Computed values

compound & symmetry & method & result \\
\hline
kröhnkite-type Na$_{2}$Fe(SO$_{4}$)$_{2}$·2H$_{2}$O & - & r2SCAN+U & O 2p PDOS per atom integrated over occupied states 5.0; occupied O 2p band center relative to the valence band maximum -4.63 eV \\
La$_{2}$MgAu$_{3}$Ga$_{4}$ & #115 & r²SCAN & La 5d PDOS per atom integrated over occupied states 2.1; occupied La 5d band center relative to the Fermi level -2.26 eV; La 4f PDOS per atom integrated over occupied states 0.2; occupied La 4f band center relative to the Fermi level -1.70 eV; Au 5d PDOS per atom integrated over occupied states 9.5; occupied Au 5d band center relative to the Fermi level -5.14 eV \\
Zr$_{3}$CS$_{3}$ & #11 & r²SCAN & Zr 4d PDOS per atom integrated over occupied states 2.8; C 2p PDOS per atom integrated over occupied states 3.3; occupied C 2p band center relative to the Fermi level -3.49 eV; S 3p PDOS per atom integrated over occupied states 4.6; occupied S 3p band center relative to the Fermi level -3.88 eV \\
Ag3CrBr2F6 & P-1 & r2SCAN+U & F 2p PDOS per atom integrated over occupied states 5.6; occupied F 2p band center relative to the Fermi level -3.94 eV \\